First-principles data

Crystal  Symmetry  Method  Calculated E_gap [eV]
Sr2PdO4  Pbam  HSE  2.3